Simulation summary

| Formula | Space group | Case | Theory | Remark | Substitution energy [eV] |
|---|---|---|---|---|---|
| La5In3O | Fmmm | Pb substituting for In (9-fold site), 1 in 12 | r²SCAN | - | -0.48 |
| AgAlSnSe4 | Imma | substitutional Br on the Se site (next to 1 Ag, 2 Al and 1 Sn), substituted fraction x = 1/16 | GGA-PBEsol | - | -0.44 |
| thortveitite-type Sc2Ge2O7 | - | substitutional Si on the Ge site, substituted fraction x = 1/6 | WC | doubtful: it includes the strain energy of another functional's geometry | -3.76 |
| ordered In0.875Al0.125P0.5As0.5 | Cm | substitutional Sb on the P site (site 2 of 4), substituted fraction x = 1/12 | r2SCAN+rVV10+SOC | - | 0.57 |
| HfZr4CN4 | I4mm | Nb substituting for Zr (site 3 of 4), 1 in 20 | r²SCAN | - | 1.52 |
| MoP2 | Cmc21 | Nb substituting for Mo, 1 in 12 | r²SCAN | - | -0.39 |
| Pt2In3 | P-3m1 | substitutional Ir on the In site (6-fold site), substituted fraction x = 1/18 | OFR2 | doubtful: it includes the strain energy of another functional's geometry | 2.19 |
| Sr2GeTe4 | Ama2 | substitutional P on the Te site (site 3 of 3), substituted fraction x = 1/16 | r2SCAN+SOC | doubtful: it includes the strain energy of another functional's geometry | 1.96 |
| Sr2AuAg3Al4 | C222 | Si substituting for Al (site 2 of 3), 1 in 12 | HSE | - | 0.35 |
| ZrTiPd | P4/nmm | W substituting for Zr, 1 in 8 | r²SCAN | - | 1.26 |
| LuAlB2O6 | R-3 | substitutional N on the O site, substituted fraction x = 1/24 | GGA-PBEsol | - | 5.15 |
| Ba3Zn2Sn2 | C2/m | Sr substituting for Ba (8-fold site), 1 in 12 | r²SCAN | - | 0.04 |